Computed values

- freestanding (010)-oriented film of θ-phase Al2O3 (C2/m, 10 cation layers thick), indexing cell: 11.8 × 2.9 × 5.6 Å, adsorbates: none: one-shot HSE06 on r2SCAN+rVV10 orbitals and geometries (remark: not checked against measurements; the k-mesh can miss a band edge) electron affinity (from the bulk band edge, mean of both faces) 2.77 eV
- free-standing rs-AlN(110) (bulk space group Fm-3m, thickness of 10 cation layers), 2×2 in-plane cell, uptake of 2 H2O per face per 46 Å²: one-shot HSE06 on r2SCAN+rVV10 orbitals and geometries (remark: not checked against measurements; sensitive to the arrangement of H; the k-mesh can miss a band edge) electron affinity (from the bulk band edge, mean of both faces) -1.52 eV